First-principles data

Task: estimate the PBEsol result for diffusion of interstitial antimony in cubic yttrium oxide in Ia-3 (path: the lowest for long-range travel, charge -1) (remark: a rival form or path lies close; not checked against measurements).
Answer: lowest eigenvalue of the saddle-point elastic dipole tensor relative to the orientation-averaged ground state (positive for lattice expansion) -14.0 eV, ΔP2 (ΔP1 ≤ ΔP2 ≤ ΔP3), principal values of the saddle-point elastic dipole minus the orientation-averaged ground-state dipole, positive = expansive -1.1 eV and maximum eigenvalue of the elastic dipole difference P_saddle − ⟨Pgs⟩, with ⟨ ⟩ the average over orientations (positive = expansive) 11.6 eV

Q: What does RPBE give for Cu migration by the vacancy mechanism in rock-salt TaC in Fm-3m (path: the lowest for long-range travel, on Ta's site, paired with a vacancy of Ta) (remark: a rival form or path lies close; not checked against measurements)?
A: The lowest eigenvalue of the saddle-point elastic dipole tensor relative to the orientation-averaged ground state (positive for lattice expansion) is 5.5 eV, the ΔP2 (ΔP1 ≤ ΔP2 ≤ ΔP3), principal values of the saddle-point elastic dipole minus the orientation-averaged ground-state dipole, positive = expansive is 12.2 eV and the maximum eigenvalue of the elastic dipole difference P_saddle − ⟨Pgs⟩, with ⟨ ⟩ the average over orientations (positive = expansive) is 26.9 eV.

Task: estimate the r2SCAN result for diffusion of interstitial silver in rutile tin dioxide in P4_2/mnm (path: the lowest for long-range travel along one line, charge +1) (remark: not checked against measurements).
Answer: lowest eigenvalue of the saddle-point elastic dipole tensor relative to the orientation-averaged ground state (positive for lattice expansion) -0.1 eV, ΔP2 (ΔP1 ≤ ΔP2 ≤ ΔP3), principal values of the saddle-point elastic dipole minus the orientation-averaged ground-state dipole, positive = expansive 0.9 eV and maximum eigenvalue of the elastic dipole difference P_saddle − ⟨Pgs⟩, with ⟨ ⟩ the average over orientations (positive = expansive) 3.6 eV

Task: estimate the PBEsol result for diffusion of interstitial nickel in zircon-type hafnium silicate (path: the lowest for long-range travel along one line, charge +2) (remark: the supercell may bias an open shell's anisotropy; not checked against measurements).
Answer: lowest eigenvalue of the saddle-point elastic dipole tensor relative to the orientation-averaged ground state (positive for lattice expansion) -1.2 eV, ΔP2 (ΔP1 ≤ ΔP2 ≤ ΔP3), principal values of the saddle-point elastic dipole minus the orientation-averaged ground-state dipole, positive = expansive 2.7 eV and maximum eigenvalue of the elastic dipole difference P_saddle − ⟨Pgs⟩, with ⟨ ⟩ the average over orientations (positive = expansive) 5.9 eV

Q: What does HSE06 give for diffusion of interstitial tungsten in wurtzite beryllium oxide (path: the lowest for long-range travel within one plane, charge +2) (remark: a rival form or path lies close; the supercell may bias an open shell's anisotropy; not checked against measurements)?
A: The lowest eigenvalue of the saddle-point elastic dipole tensor relative to the orientation-averaged ground state (positive for lattice expansion) is -7.5 eV, the ΔP2 (ΔP1 ≤ ΔP2 ≤ ΔP3), principal values of the saddle-point elastic dipole minus the orientation-averaged ground-state dipole, positive = expansive is 2.0 eV and the maximum eigenvalue of the elastic dipole difference P_saddle − ⟨Pgs⟩, with ⟨ ⟩ the average over orientations (positive = expansive) is 16.3 eV.

Task: estimate the HSE06 result for diffusion of interstitial argon in C-type scandium oxide (path: the lowest for long-range travel, charge 0) (remark: not checked against measurements).
Answer: lowest eigenvalue of the saddle-point elastic dipole tensor relative to the orientation-averaged ground state (positive for lattice expansion) -9.9 eV, ΔP2 (ΔP1 ≤ ΔP2 ≤ ΔP3), principal values of the saddle-point elastic dipole minus the orientation-averaged ground-state dipole, positive = expansive 5.5 eV and maximum eigenvalue of the elastic dipole difference P_saddle − ⟨Pgs⟩, with ⟨ ⟩ the average over orientations (positive = expansive) 10.1 eV

Q: What does HSE06 give for diffusion of interstitial antimony in theta-alumina (path: the lowest for long-range travel along one line, charge -1) (remark: not checked against measurements)?
A: The lowest eigenvalue of the saddle-point elastic dipole tensor relative to the orientation-averaged ground state (positive for lattice expansion) is -3.9 eV, the ΔP2 (ΔP1 ≤ ΔP2 ≤ ΔP3), principal values of the saddle-point elastic dipole minus the orientation-averaged ground-state dipole, positive = expansive is 4.2 eV and the maximum eigenvalue of the elastic dipole difference P_saddle − ⟨Pgs⟩, with ⟨ ⟩ the average over orientations (positive = expansive) is 13.9 eV.

Task: estimate the r2SCAN result for Mo migration by the interstitial mechanism in zinc-blende GaAs in F-43m (path: the lowest for long-range travel, charge 0) (remark: a change of spin could lower the barrier; this method missed its lab check).
Answer: lowest eigenvalue of the saddle-point elastic dipole tensor relative to the orientation-averaged ground state (positive for lattice expansion) 4.4 eV, ΔP2 (ΔP1 ≤ ΔP2 ≤ ΔP3), principal values of the saddle-point elastic dipole minus the orientation-averaged ground-state dipole, positive = expansive 9.9 eV and maximum eigenvalue of the elastic dipole difference P_saddle − ⟨Pgs⟩, with ⟨ ⟩ the average over orientations (positive = expansive) 11.1 eV